DFT results

At the GGA-PBE level, a sheet of ZrSn2S6 (on the lattice of TiSn2S6) shows an average nearest-neighbour interatomic distance of 2.561 Å, a height difference Δz between the highest and lowest atoms of 3.044 Å and a mean bond length between the Zr site and its 6 nearest neighbours of 2.575 Å. At the GGA-PBEsol level, Ca2 F2 Fe2 O1 S2 (space group I4/mmm) (on the lattice of Sr2Fe2OS2F2) shows an average nearest-neighbour interatomic distance of 2.284 Å and a mean bond length between the Ca site and its 4 nearest neighbours of 2.372 Å. According to r²SCAN, Sc3InAl2N6 (space group C2) (-3% uniaxial strain along [001], other dimensions held) has an average nearest-neighbour interatomic distance of 2.100 Å, a shortest bond length from Al to its first coordination sphere of 2.032 Å and a maximum first-shell bond length around aluminum of 2.129 Å. According to GGA-PBE, C5 Ge3 Si5 Sn3 (space group R3m) (+4.5% biaxial strain in the (0001) plane, other dimensions held) has an average nearest-neighbour interatomic distance of 2.140 Å, a shortest bond length from C to its first coordination sphere of 1.906 Å and a maximum first-shell bond length around carbon of 2.284 Å. According to GGA-PBEsol, rhombohedral BiAlO₃ (+2% biaxial strain in the (0001) plane, other dimensions held) has an average nearest-neighbour interatomic distance of 1.992 Å, a shortest bond length from O to its first coordination sphere of 1.906 Å and a maximum first-shell bond length around oxygen of 1.994 Å. At the GGA-PBEsol level, the Ca-Zn-Pb compound CaZn₂Pb₂ (space group P4/nmm) (on the lattice of CaZn2Ge2) shows an average nearest-neighbour interatomic distance of 2.612 Å and an average Pb-site bond length (first coordination sphere) of 2.543 Å. According to GGA-PBE, Li2 O6 Te1 Zr1 (space group R3) (+1.6% biaxial strain in the (0001) plane, other dimensions held) has an average nearest-neighbour interatomic distance of 1.990 Å, a shortest bond length from Li to its first coordination sphere of 2.062 Å and a maximum first-shell bond length around lithium of 2.066 Å. At the PBE+D3(BJ) level, the titanium vanadium tin selenide Ti₂VSnSe₈ (space group P3̄m1) (on the lattice of Hf2VSnSe8) shows an average nearest-neighbour interatomic distance of 2.607 Å and a mean bond length between the Ti site and its 6 nearest neighbours of 2.590 Å. At the GGA-PBEsol level, the palladium nickel silicide PdNiSi₂ (space group P2₁/m) (+1.5% biaxial strain in the (001) plane, other dimensions held) shows an average nearest-neighbour interatomic distance of 2.347 Å, a shortest bond length from Pd to its first coordination sphere of 2.447 Å and a maximum first-shell bond length around palladium of 2.855 Å. At the GGA-PBEsol level, F5 O1 Pb2 (space group C2/m) (on the lattice of Sn2OF5) shows an average nearest-neighbour interatomic distance of 2.090 Å and an average Pb-site bond length (first coordination sphere) of 2.204 Å. According to r²SCAN, the Ti-V-Ga compound TiVGa₅ (space group Pmc2₁) (+2% biaxial strain in the (010) plane, other dimensions held) has an average nearest-neighbour interatomic distance of 2.686 Å, a shortest bond length from V to its first coordination sphere of 2.666 Å and a maximum first-shell bond length around vanadium of 2.800 Å. According to GGA-PBE, the silver lanthanum oxide AgLaO₂ (space group I4₁/amd) (on the lattice of AgNdO2) has an average nearest-neighbour interatomic distance of 2.390 Å and a mean bond length between the La site and its 6 nearest neighbours of 2.402 Å.